DFT results

HSE run on β-silicon nitride, Vac_Si (remark: v_Si(-4) may not be converged; v_Si can rearrange into a lower defect) finished: magnetic moment (q = -4) = 0 Bohr magnetons
HSE run on cubic indium oxide, (Vac_In + W_In) complex finished: magnetic moment (q = 0) = 0 Bohr magnetons
HSE run on monoclinic hafnium oxide in P2_1/c, (Si_Hf + Ca_Hf) complex (remark: the host may rearrange around Ca_Hf–Si_Hf(+1); a lower state of Ca_Hf–Si_Hf(+1) may be missing) finished: magnetic moment (q = +1) = 1 Bohr magnetons
HSE run on low quartz (silica), Hf_Si finished: magnetic moment (q = 0) = 0 Bohr magnetons
HSE run on rhombohedral LaAlO3 in R-3c, Si on Al's site next to a vacancy of O finished: magnetic moment (q = +3) = 0 Bohr magnetons, magnetic moment (q = +2) = 1 Bohr magnetons, magnetic moment (q = +1) = 0 Bohr magnetons
HSE run on 3C-SiC in F-43m, Al on Si's site next to C on Si's site finished: magnetic moment (q = +1) = 0 Bohr magnetons, magnetic moment (q = 0) = 1 Bohr magnetons, magnetic moment (q = -1) = 0 Bohr magnetons
HSE run on monoclinic zirconia in P2_1/c, (Sr_Zr + Mg_Zr) complex finished: magnetic moment (q = -4) = 0 Bohr magnetons
HSE run on cubic scandium oxide in Ia-3, (Mg_Sc + Al_Sc) complex finished: magnetic moment (q = 0) = 1 Bohr magnetons, magnetic moment (q = -1) = 0 Bohr magnetons